Calculated properties

Within DFT (r2SCAN), hexagonal Laves phase Fe<sub>2</sub>Hf is found to have a density of states N(E) averaged over approximately E<sub>F</sub> ± 0.4 eV of 0.489 states/eV per atom, a spin polarization near E<sub>F</sub> of 3.93 % and a maximum atom-resolved spin moment of 2.537 Bohr magnetons.
SnRhHf (space group P-62c, no. 190) was studied in AM05, where its density of states N(E) averaged over approximately E<sub>F</sub> ± 0.4 eV equals 0.376 states/eV per atom.
Zr2V3Ir (space group R-3m) was studied in M06-SX (remark: doubtful: the average over energy may be far from the value at the Fermi level itself, and can even change the other way), where its density of states N(E) averaged over approximately E<sub>F</sub> ± 0.4 eV equals 0.311 states/eV per atom.
Neutral antisite germanium on the manganese sublattice (GeMn) (site 1 of 3) in Fe<sub>2</sub>Mn<sub>4</sub>GeSi (space group P-4m2, no. 115) (32 atoms per supercell) was studied in DFT (PBEsol) (remark: doubtful), where its density of states N(E) averaged over approximately E<sub>F</sub> ± 0.4 eV equals 0.681 states/eV per atom, its spin polarization near E<sub>F</sub> equals 52.52 %, its cell spin magnetic moment equals 13.39 Bohr magnetons and its maximum atom-resolved spin moment equals 2.323 Bohr magnetons.